Simulation summary

* Fe$_2$PdPtNi$_4$ (Pm), superlattice with 2/2 periodicity: PBEsol mean separation ⟨d⟩ between palladium and its 12 closest neighbors 2.596 Å, mean separation ⟨d⟩ between platinum and its 12 closest neighbors 2.595 Å